DFT results

We ran r2SCAN on interstitial V in amorphous Ru$_{80}$P$_{20}$ (largest-void insertion with ionic relaxation, mean of the per-site values) (remark: a learned potential made the glass) and found that its q$_{Bader}$(V) at the energy minimum is 1.17 e, its atomic volume of V at its relaxed site from Bader analysis is 8.5 Å^3, its local moment on the V atom at its resting site is 0 μB and its nearest-neighbor distance of V in the relaxed structure is 2.36 angstrom.